Calculated properties

Within r2SCAN meta-GGA, V4W (I4/m, #87) (-1% biaxial strain in the (001) plane) is found to have a density of states within about 0.2 eV of the Fermi energy of 1.333 states/eV per atom, a strain energy Es of 3.126 meV/atom and an average in-plane stress (tensile positive) of -3.549 GPa.
BaAgPbGa2 (Imm2) was studied in DFT (PBEsol) (remark: doubtful: it relaxed to a cell whose proportions differ from the given one's by over 8%), where its density of states within about 0.2 eV of the Fermi energy equals 0.421 states/eV per atom.
Within r2SCAN meta-GGA, face-centered cubic Ag (+0.75% biaxial strain in the (111) plane) is found to have a density of states within about 0.2 eV of the Fermi energy of 0.259 states/eV per atom and a Fermi velocity averaged over the Fermi surface of 14.69 10⁵ m/s.
RuZn2Cu4 (R3m) was studied in r2SCAN meta-GGA, where its density of states within about 0.2 eV of the Fermi energy equals 0.490 states/eV per atom.